DFT results

Ca9Bi3N2 in P-3m1, neutral Ca vacancy (13-fold site), 28-atom cell, from the pure elements
functional: DFT (r2SCAN)
formation energy: 0.37 eV

Ca2Cu2Mg in P-3m1, trigonal, neutral vacancy on the copper sublattice, 30-atom cell, chemical potentials of the pure elements
functional: r2SCAN-L
remark: doubtful: it includes the strain energy of another functional's geometry
formation energy: 0.21 eV

PdSb2U in P4/nmm, tetragonal, neutral palladium self-interstitial, 32-atom cell, chemical potentials of the pure elements
functional: rVV10
remark: doubtful: it includes the strain energy of another functional's geometry
formation energy: 0.46 eV

CdIn2O6Sn in R3, rhombohedral, neutral vacancy on the oxygen sublattice (site 1 of 2), 30-atom cell, chemical potentials of the pure elements
functional: MACE-MPA-0 (machine-learned potential)
formation energy: 3.86 eV

Ru3Co3Ge2Si4 in Amm2, neutral Ru vacancy (next to 2 Co, 4 Ge, 4 Ru and 4 Si), 36-atom cell, from the pure elements
functional: optB88-vdW
remark: doubtful: it includes the strain energy of another functional's geometry
formation energy: 0.31 eV

Ga4N3As in Pm, neutral As vacancy (site 1 of 2), 32-atom cell, from the pure elements
functional: PET-OMat-S (machine-learned potential)
formation energy: -0.14 eV

Ti4SbN2S in P-6m2, neutral N vacancy, 32-atom cell, from the pure elements
functional: DFT (LDA)
remark: doubtful: it includes the strain energy of another functional's geometry
formation energy: 4.99 eV

Al6Ge2Pd in P31m, trigonal, neutral vacancy on the germanium sublattice, 27-atom cell, chemical potentials of the pure elements
functional: DFT (PBEsol)
formation energy: 0.72 eV

Al3InO8Zn2 in R-3m, rhombohedral, neutral aluminum on the zinc site, 28-atom cell, chemical potentials of the pure elements
functional: DFT (PBEsol)
formation energy: -0.99 eV

Zr3N2 in Immm, neutral Zr vacancy (site 1 of 2), 35-atom cell, Zr-rich
functional: DFT (PBEsol)
formation energy: 4.14 eV

ordered Ge0.4Si0.6 in I-4m2, tetragonal, neutral germanium self-interstitial, supercell of 50 atoms, under silicon-rich conditions
functional: DFT (r2SCAN)
formation energy: 4.60 eV

HfMn3Pt12 in P4/mmm, tetragonal, neutral vacancy on the platinum sublattice (site 2 of 5), 32-atom cell, chemical potentials of the pure elements
functional: DFT (r2SCAN)
formation energy: 1.88 eV

CaNiSrZn in R3m, rhombohedral, neutral vacancy on the zinc sublattice, 28-atom cell, chemical potentials of the pure elements
functional: DFT (PBEsol)
formation energy: 1.21 eV

Al8CaMn4 in Immm, orthorhombic, neutral calcium on the aluminum site (12-fold site), 26-atom cell, chemical potentials of the pure elements
functional: DFT (PBEsol)
remark: doubtful: it relaxed to a cell whose proportions differ from the given one's by over 8%
formation energy: 3.18 eV

Pt5S3Se6Te in P3m1, trigonal, neutral sulfur self-interstitial, 45-atom cell, chemical potentials of the pure elements
functional: vdW-DF2
remark: doubtful: it includes the strain energy of another functional's geometry
formation energy: 2.43 eV

ordered Sn0.5Ge0.5O2 in C2/m, monoclinic, neutral germanium self-interstitial, 36-atom cell, chemical potentials of the pure elements
functional: r2SCAN+rVV10
remark: doubtful: it includes the strain energy of another functional's geometry
formation energy: -0.41 eV

MgO7Zn6 in Cm, monoclinic, neutral interstitial hydrogen, 28-atom cell, chemical potentials of the pure elements
functional: PBEsol+D3(BJ)
remark: doubtful: it includes the strain energy of another functional's geometry
formation energy: 1.17 eV

Cl6LiNa2Rh in R3, rhombohedral, neutral rhodium on the sodium site (site 2 of 2), 30-atom cell, chemical potentials of the pure elements
functional: DFT (r2SCAN)
formation energy: 4.21 eV

HfN4Ti5V2 in Pm, monoclinic, neutral nitrogen self-interstitial, 36-atom cell, chemical potentials of the pure elements
functional: MACE-MPA-0 (machine-learned potential)
formation energy: -2.60 eV

Hf2TiTaN in P4/mmm, neutral Ti-on-Ta antisite, 30-atom cell, from the pure elements
functional: DFT (PBEsol)
formation energy: -0.16 eV

BI12Zr6 in R-3, rhombohedral, neutral zirconium on the iodine site (3-fold site), 38-atom cell, chemical potentials of the pure elements
functional: DFT (LDA)
remark: doubtful: it includes the strain energy of another functional's geometry
formation energy: 5.44 eV

Pt6SbZn in Fm-3m, cubic, neutral vacancy on the platinum sublattice, 32-atom cell, chemical potentials of the pure elements
functional: DFT (PBEsol)
formation energy: 0.77 eV

AuPd12Sn3 in P4/mmm, tetragonal, neutral vacancy on the palladium sublattice (site 2 of 5), 32-atom cell, chemical potentials of the pure elements
functional: MACE-MPA-0 (machine-learned potential)
formation energy: 1.21 eV

Al8CoRu7 in Cmmm, orthorhombic, neutral cobalt on the aluminum site (next to 8 Ru), 32-atom cell, chemical potentials of the pure elements
functional: DFT (PBEsol)
formation energy: 2.00 eV